Calculated properties

| compound | symmetry | case | functional | remark | result |
|---|---|---|---|---|---|
| NbSnTi2(110) slab | Ama2, #40 | film thickness 6.4 Å | HSE | - | density of states within about 0.2 eV of the Fermi level 0.640 states/eV per atom |
| CaPb(110) slab | P4/mmm, #123 | film thickness 12.6 Å | r2SCAN+rVV10 | doubtful | density of states within about 0.2 eV of the Fermi level 0.588 states/eV per atom |
| Ca2Cu3 | - | (10-10) thin film, approx. thickness 11 Å, Eu instead of the outermost Ca | HISS | doubtful | density of states within about 0.2 eV of the Fermi level 0.442 states/eV per atom |
| V5WRu4 | P4/mmm | (110) surface, 6.3 Å film | GGA-PBEsol | - | density of states within about 0.2 eV of the Fermi level 0.974 states/eV per atom |
| MnPdP | P4/nmm | (100) surface, 5.4 Å film | HSE12s | - | density of states within about 0.2 eV of the Fermi level 0.335 states/eV per atom; spin polarisation near the Fermi level 78.11 %; largest spin moment on one atom 4.353 μB |
| Ni5SnAs2 | Immm | (001) surface, 16.7 Å film | r²SCAN | - | density of states within about 0.2 eV of the Fermi level 0.608 states/eV per atom |
| Si3U(111) slab | Pm-3m, #221 | film thickness 11.5 Å | HSEsol | - | density of states within about 0.2 eV of the Fermi level 0.580 states/eV per atom |
| Au2Ag3Zn6 | - | (001) film, about 10 Å thick (on the ordered crystal's own axes), with Cu for the outermost Au | HSE | doubtful | density of states within about 0.2 eV of the Fermi level 0.271 states/eV per atom |
| Fe2Co3 | - | (0001) film, about 10 Å thick ({111} on the underlying cubic axes), with Ni for the outermost Fe | r²SCAN | - | density of states within about 0.2 eV of the Fermi level 0.927 states/eV per atom; spin polarisation near the Fermi level -69.93 %; largest spin moment on one atom 1.894 μB |
| Ga3Pt2Sc3 | - | (10-10) thin film, about 12 Å thick, orientation given in the ordered crystal's axes, with iridium in place of the outermost platinum | BEEF-vdW | - | density of states within about 0.2 eV of the Fermi level 0.586 states/eV per atom |
| MnAu2Sn6 | Immm | - | GGA-PBEsol | - | density of states within about 0.2 eV of the Fermi level 0.545 states/eV per atom; spin polarisation near the Fermi level -14.13 %; largest spin moment on one atom 2.876 μB |
| CuHfTi | P4/nmm, #129 | - | r2SCAN+rVV10 | - | density of states within about 0.2 eV of the Fermi level 0.495 states/eV per atom |
| Hf5TiN5 | C2/m | (100) surface, 14.1 Å film | GGA-PBEsol | - | density of states within about 0.2 eV of the Fermi level 0.462 states/eV per atom |
| ordered Zr0.5Ti1.5Ge(100) slab | I4mm, #107 | film thickness 7.4 Å | HSE | - | density of states within about 0.2 eV of the Fermi level 0.878 states/eV per atom |
| GaNiPtSc(11-20) slab | P-6m2, #187 | film thickness 8.3 Å | GGA-PBEsol | - | density of states within about 0.2 eV of the Fermi level 0.632 states/eV per atom |
| Y2ZnIn | P4/mmm | (110) surface, 10.1 Å film | r2SCAN+SOC | - | density of states within about 0.2 eV of the Fermi level 0.875 states/eV per atom |
| Pd2ScSn | P63/mmc, #194 | - | GGA-PBEsol | - | density of states within about 0.2 eV of the Fermi level 0.494 states/eV per atom; shear modulus (Hill average) 44.02 GPa; Young's modulus (Hill average) 119.0 GPa; elastic constant C11 221.5 GPa; elastic constant C12 106.8 GPa; elastic constant C13 90.72 GPa |
| AlCNb | P4/nmm, #129 | - | r²SCAN | - | density of states within about 0.2 eV of the Fermi level 0.453 states/eV per atom |
| CSnY2(11-20) slab | P63/mmc, #194 | film thickness 5.4 Å | EV93 | doubtful | density of states within about 0.2 eV of the Fermi level 0.545 states/eV per atom |
| Ag2Zr(100) slab | I4/mmm, #139 | film thickness 8.8 Å | HSEsol | - | density of states within about 0.2 eV of the Fermi level 0.426 states/eV per atom |
| Pt2SnY(10-10) slab | P63/mmc, #194 | film thickness 3.9 Å | HISS | - | density of states within about 0.2 eV of the Fermi level 0.414 states/eV per atom |
| Ni8Ti | I4/mmm, #139 | - | r²SCAN | - | density of states within about 0.2 eV of the Fermi level 0.855 states/eV per atom; spin polarisation near the Fermi level -62.44 %; largest spin moment on one atom 0.544 μB |
| LaCuZnGa2 | I-4m2 | (100) surface, 4.3 Å film | BEEF-vdW | - | density of states within about 0.2 eV of the Fermi level 0.842 states/eV per atom |
| YScAu2Ga2 | - | (11-20) film, about 9 Å thick | rev-vdW-DF2 | - | density of states within about 0.2 eV of the Fermi level 0.631 states/eV per atom |